With RPBE, we obtain for S substituted on the Co site at the CoSi2 (fluorite) Σ9 (221)[1-10] symmetric tilt boundary (solute coverage 0.79 atoms/nm²) (remark: not checked against measurements; the solute's site lies off the boundary plane) a lowest segregation energy relative to the same kind of site in bulk CoSi2 (negative if bound) of 0.07 eV.